Q: What does RPBE give for F at the Σ11 (113)[1-10] symmetric tilt grain boundary of fcc Rh (Γ = 1/0.84 atoms/nm²) (remark: the same calculation in r2SCAN missed its lab check)?
A: The lowest segregation energy, referenced to a substitutional site in bulk Rh (negative values favour segregation) is -0.74 eV.

Q: What does PBEsol give for S segregant at the O-terminated Rh(111)/SiO2(0001) coincidence interface (SiO2 as α-quartz) (0.81 nm² of interface per solute atom, surface cell ratio 13:4, relative rotation 13.9°, residual SiO2 strain -1.5% / -1.5%) (remark: not checked against measurements; an idealized interface, with no sites tried inside the SiO2)?
A: The lowest segregation energy, referenced to a substitutional site in bulk Rh (negative values favour segregation) is -1.97 eV.

Q: What does r2SCAN give for F segregant at the Ti-terminated Rh(111)/TiN(111) coincidence interface (substitution at the most open Rh site, coverage one solute per 1.00 nm², 16 and 13 surface cells matched, relative rotation 13.9°, TiN strained -0.4% and -0.4%) (remark: not checked against measurements; an idealized interface, with no sites tried inside the TiN; the solute relaxes over 1 Å off that site)?
A: The segregation energy ΔE_seg from a bulk Rh substitutional site (negative if bound) is -1.91 eV.